Calculated properties

DFT-r2SCAN gives Sr$_{3}$Zr$_{2}$S$_{4}$Te$_{3}$ in I4mm (remark: doubtful) an electronic density of states near the Fermi level (within about 0.4 eV) of 0.189 states/eV per atom. DFT-r2SCAN gives Ta5NbC6 in C2/m (+0.8% uniaxial strain along [100]) an electronic density of states near the Fermi level (within about 0.4 eV) of 0.306 states/eV per atom, an energy relative to the unstrained structure of 1.111 meV atom⁻¹ and a uniaxial stress (tension positive) of 3.891 GPa. DFT (LDA) predicts that Pt4B3 in C2/c has an electronic density of states near the Fermi level (within about 0.4 eV) of 0.231 states/eV per atom. revPBE predicts that ordered Hf$_{0.5}$Ti$_{0.5}$WO$_{4}$ in Cmm2 (+1.5% (001) biaxial strain, out-of-plane dimension fixed) has an electronic density of states near the Fermi level (within about 0.4 eV) of 0.453 states/eV per atom, an energy relative to the unstrained structure of 8.033 meV atom⁻¹ and an average in-plane stress (σ$_{xx}$ + σ$_{yy}$)/2 (tensile > 0) of 7.103 GPa.